Computed values

[HSE06] Cu4Sn3Bi [Pmm2]: near-Fermi-level density of states (DOS, window half-width ≈ 0.4 eV) = 0.321 states/eV per atom
[HSE06] Cd3Zn4Te7 [P1], neutral Cd vacancy (site 3 of 3), 42-atom cell (remark: doubtful: the run may have ended in a false, metastable or unconverged electronic or spin state): calculated largest energy gap near the Fermi level = 1.796 eV, calculated E_LUMO − E_HOMO = 0.000 eV
[PBEsol] Sc2PAs(11-20) [R-3m], thickness t = 3.8 Å: conduction band minimum below the vacuum level = 4.02 eV
[HSE06] NpSeO5, nitrogen-on-oxygen substitution (site 3 of 3) in a sheet, 5% N doping (remark: doubtful): calculated largest energy gap near the Fermi level = 2.540 eV
[HISS+SOC] RbK2Bi(11-20) [P-6m2], thickness t = 15.4 Å (remark: doubtful: the gap is so narrow that the bands may be crossed or inverted): calculated Eg = 0.09 eV
[r2SCAN] Ni7Cu2 [P-62m]: C13 = 113.1 GPa, C33 = 355.8 GPa, C44 = 41.39 GPa, largest atomic spin magnetic moment = 0.788 Bohr magnetons, polycrystalline Poisson's ratio ν (Hill average) = 0.346, speed of sound (longitudinal, polycrystalline) = 5.573 km s⁻¹
[r2SCAN] Ta3B2, (101) film, about 9 Å thick: near-Fermi-level density of states (DOS, window half-width ≈ 0.2 eV) = 0.452 states/eV per atom
[HSE06] Ba2PtAl2(11-20) [R-3m], thickness t = 4.3 Å: WF = 2.43 eV
[r2SCAN+SOC] BaSrAg2Zn2 [P-3m1], neutral strontium vacancy, 24-atom cell, μi = μi(pure element): formation energy = 2.56 eV
[r2SCAN] CdZn3Se4 [P-4m2], antimony-on-zinc substitution (site 1 of 2), 4.17% Sb doping (remark: doubtful: the moment doesn't fit the electron count, so bands are partly filled on this k-mesh): total spin moment per cell = 0.750 Bohr magnetons, largest atomic spin magnetic moment = 0.254 Bohr magnetons
[r2SCAN] Ti2CGe MAX phase [P6_3/mmc], neutral carbon vacancy, 32-site supercell: mean outward relaxation of the nearest neighbours around the defect = 0.057 Å, displacement d_max of the most displaced host atom = 0.058 Å
[WC] HfZrCr4 [F-43m]: near-Fermi-level density of states (DOS, window half-width ≈ 0.4 eV) = 0.808 states/eV per atom